Calculated properties

With PET-MAD-S 1.6 (machine-learned potential), we obtain for hexagonal Zr₆AlSiC₄ in P6̄m2, no. 187 a minimum optical phonon frequency ω_min at the Γ point (imaginary modes negative) of 56.92 cm-1. With Stillinger-Weber (force field), we obtain for trigonal Cd₃Hg₃SSe₅ in P3m1, no. 156 a minimum optical phonon frequency ω_min at the Γ point (imaginary modes negative) of 26.96 cm-1. Calculations on MgTe in P63mc (+3% uniaxial strain along [11-20], other dimensions held) with DFT-PBEsol yield a minimum optical phonon frequency ω_min at the Γ point (imaginary modes negative) of 29.52 cm-1 and a mean clamped-ion dielectric constant of 5.588. Calculations on monoclinic Sr₃Ru₂S₇ in C2/m, no. 12 with PET-OMat-S (machine-learned potential) yield a minimum optical phonon frequency ω_min at the Γ point (imaginary modes negative) of -104.1 cm-1. With DFT-PBEsol, we obtain for tetragonal HZO in P4̄m2, no. 115 (-1.2% (001) biaxial strain) a minimum optical phonon frequency ω_min at the Γ point (imaginary modes negative) of 117.4 cm-1 and a mean clamped-ion dielectric constant of 5.357. Calculations on orthorhombic Y₂Al₃N₅ in Immm, no. 71 with PET-MAD-S 1.6 (machine-learned potential) yield a minimum optical phonon frequency ω_min at the Γ point (imaginary modes negative) of -281.0 cm-1. With DFT-PBEsol, we obtain for HfAu2 in I4/mmm (at 2 GPa) a minimum optical phonon frequency ω_min at the Γ point (imaginary modes negative) of 102.4 cm-1. Calculations on trigonal Sc₂InGaO₆ in P3̄m1, no. 164 (uniaxial strain ∥ [0001]: +1.5%) with DFT-PBE yield a minimum optical phonon frequency ω_min at the Γ point (imaginary modes negative) of 59.10 cm-1, a mean clamped-ion dielectric constant of 4.796, a directionally averaged long-wavelength refractive index of 2.190 and a birefringence (n_e − n_o) of -0.052. With DFT-PBEsol, we obtain for tetragonal Pb₂BiTaO₆ in P4/mmm, no. 123 a minimum optical phonon frequency ω_min at the Γ point (imaginary modes negative) of -212.3 cm-1. With DFT-PBEsol, we obtain for Mg2BVO6 in R3 a minimum optical phonon frequency ω_min at the Γ point (imaginary modes negative) of 210.4 cm-1. With PET-OMat-S (machine-learned potential), we obtain for SnGeO4 in Cmmm a minimum optical phonon frequency ω_min at the Γ point (imaginary modes negative) of 89.57 cm-1. Calculations on trigonal ZrSiGe₂ in P3m1, no. 156 with PET-MAD-S 1.6 (machine-learned potential) yield a minimum optical phonon frequency ω_min at the Γ point (imaginary modes negative) of -33.87 cm-1. Calculations on cubic CoTi₂ in Fm3̄m, no. 225 with optB88-vdW yield a minimum optical phonon frequency ω_min at the Γ point (imaginary modes negative) of 228.6 cm-1. With DFT-PBEsol, we obtain for rhombohedral potassium lutetium sulfide in R3̄m, no. 166 (+1.5% (101̄0) biaxial strain) a minimum optical phonon frequency ω_min at the Γ point (imaginary modes negative) of 92.73 cm-1, a mean clamped-ion dielectric constant of 5.088 and a directionally averaged long-wavelength refractive index of 2.256. With PET-OMat-S (machine-learned potential), we obtain for a sheet of WTeSe (+0.75% biaxial strain in its plane) a minimum optical phonon frequency ω_min at the Γ point (imaginary modes negative) of 76.46 cm-1. Calculations on monoclinic In₃Sb₃P₄As₂ in Cm, no. 8 with PET-OMAD-S (machine-learned potential) yield a minimum optical phonon frequency ω_min at the Γ point (imaginary modes negative) of 20.86 cm-1.